crystal; functional; remark; result
Fm-3m ThN(100) on Fm-3m MgS(100), fit 2; r2SCAN+rVV10 with HSE06 band edges; this method failed a lab check: a barrier's change between two metals on one substrate; "n-type Schottky barrier height 0.595 eV; p-type Schottky barrier height 3.24 eV"
I4/mcm Mo5Ge3(100) on Pnma Sr2Si(100); r2SCAN+rVV10 with HSE06 band edges; this method failed a lab check: a barrier's change between two metals on one substrate; "n-type Schottky barrier height 0.223 eV; p-type Schottky barrier height 0.569 eV"
Ni(111) on SrSnO3(001) (orthorhombic perovskite structure); r2SCAN+rVV10 with HSE06 band edges; -; n-type Schottky barrier height 0.288 eV
rutile IrO2(101)/orthorhombic BaPdS2(010); r2SCAN+rVV10 with HSE06 band edges; this method failed a lab check: a barrier's change between two metals on one substrate; "n-type Schottky barrier height 0.318 eV; p-type Schottky barrier height 0.884 eV"
hexagonal V2AlC(0001)/tetragonal PtS(101); r2SCAN+rVV10 with HSE06 band edges; this method failed a lab check: a barrier's change between two metals on one substrate; "n-type Schottky barrier height 0.711 eV; p-type Schottky barrier height 0.855 eV"
hexagonal SrPd5(10-10)/rhombohedral KLuS2(10-14); r2SCAN+rVV10 with HSE06 band edges; this method failed a lab check: a barrier's change between two metals on one substrate; "n-type Schottky barrier height 1.76 eV; p-type Schottky barrier height 1.53 eV"
HfSi2 on AlP(001); r2SCAN with HSE06 band edges; "this method failed a lab check: a barrier's change between two contacts on one III–V crystal; this method failed a lab check: a barrier's change between two nitrides or other such compounds on Si or Ge"; "n-type Schottky barrier height 0.585 eV; p-type Schottky barrier height 1.67 eV"
rhombohedral Ni3S2(10-11)/anti-bixbyite Mg3P2(110), lattice match 2; r2SCAN+rVV10 with HSE06 band edges; this method failed a lab check: a barrier's change between two metals on one substrate; "n-type Schottky barrier height 0.807 eV; p-type Schottky barrier height 1.42 eV"
tetragonal YSi2(001)/cubic GaSb(100); r2SCAN+rVV10 with HSE06 band edges; this method failed a lab check: a barrier's change between two metals on one substrate; "n-type Schottky barrier height 0.592 eV; p-type Schottky barrier height 0.0226 eV"
1L HfSe2/ZrTe2; r2SCAN+rVV10 with HSE06 band edges; this method failed a lab check: a barrier's change between two contacts, against spectra; "n-type Schottky barrier height 0.309 eV; p-type Schottky barrier height 0.827 eV"
cubic Fe(111)/orthorhombic SrZnO2(001); r2SCAN+rVV10 with HSE06 band edges; this method failed a lab check: a barrier's change between two metals on one substrate; "n-type Schottky barrier height 1.49 eV; p-type Schottky barrier height 2.36 eV"
fcc Pt(100)/cubic BaO(100), lattice match 2; r2SCAN+rVV10 with HSE06 band edges; this method failed a lab check: a barrier's change between two metals on one substrate; "n-type Schottky barrier height 1.31 eV; p-type Schottky barrier height 1.92 eV"
amorphous Ti0.7Nb0.3O2.15 on 4H-SiC; r2SCAN with hybrid band edges; "a learned potential made the glass; this method failed a lab check: barrier for electrons"; electron barrier height -0.351 eV
Cr(110) on Ca-ended CaZrO3(010) (orthorhombic perovskite structure); r2SCAN+rVV10 with HSE06 band edges; -; n-type Schottky barrier height 1.55 eV
Mo(110) on SnO2(110) (rutile structure); r2SCAN+rVV10 with HSE06 band edges; -; n-type Schottky barrier height -0.359 eV
orthorhombic ZrGe2(010)/monoclinic HfS3(001); r2SCAN+rVV10 with HSE06 band edges; this method failed a lab check: a barrier's change between two metals on one substrate; "n-type Schottky barrier height 0.115 eV; p-type Schottky barrier height 1.82 eV"